Calculated properties

An In atom (with a share of the trapped electrons; neighbours O at 2.09, 2.18, 2.24 and 2.26 Å; nearest metal Zn at 2.82 Å; 4.88 Å from the defect) at interstitial H (charge -1; as a hydroxyl; nearest metals Ga at 2.4 Å, Ga at 2.5 Å, Zn at 2.5 Å, Ga at 2.8 Å and In at 2.8 Å) in InGaZnO$_4$ (amorphous, quench rate = 3 K/ps) was studied in LAK ΔSCF on r²SCAN geometries (remark: not checked against measurements; a learned potential made the glass; the structure isn't a minimum in HSE06; metals trap two of the electrons, and in HSE06 such forms are almost never as stable as charge +1; includes a lasting rearrangement of the glass; without the cell's charged background, about 0.2 eV higher per unit of positive charge), where its core-level In 3d binding-energy shift (relative to its element's mean in the defect-free film) equals -0.08 eV.